Computed values

crystal & case & functional & remark & segregation energy from the film's middle (negative if favorable) [eV per Ta] \\
\hline
a free-standing (101) film of 6 cation layers cut from tetragonal (P42/nmc) ZrO2 & indexed on a 3.6 × 3.6 × 5.2 Å cell, bare, doped with 1 Ta for Zr and 1 N for O per 45 Å² cell, dopants in the outermost cation layer & LDA on r2SCAN+rVV10 geometries & the same calculation in r2SCAN+rVV10 missed its lab check & -0.272 \\